transition-state theory on ωB97M-V//r2SCAN+rVV10 run on a-HfO2 slab with 6.7 surface OH per nm², reaction O-H* + Hf(NMe2)4 → O-Hf(NMe2)3* + HNMe2 (Hf(NMe2)4 = tetrakis(dimethylamido)hafnium) at a full inhibitor layer of imidazole (bound by imidazole + OH* → C3H3N2* + H2O; 3.3 per nm²), less one molecule per cell,, 1.19 nm² slab cell, gas phase at 10 Pa (remark: not checked against measurements; from a constrained structure, not a true saddle; one patch of a glass that a learned potential made; with estimated vibrations) finished: log k (base 10, k in s⁻¹) for the surface reaction from the adsorbed state at 250 °C = 9.2
r2SCAN+rVV10 run on bare W(110), WF6 adsorbed on a full inhibitor layer of acetic acid (bound by AcOH → C2H3O2* + ½ H2; 7.4 per nm²), 1.48 nm² cell (remark: the adsorbed precursor is ionized, so this holds only at about one per cell) finished: closest F···H contact, F of the molecule to H of an inhibitor = 2.25 angstrom, height of the precursor W atom above the topmost heavy atom of the undisturbed layer = 3.4 angstrom, net Bader charge of the adsorbed molecule = -0.58 e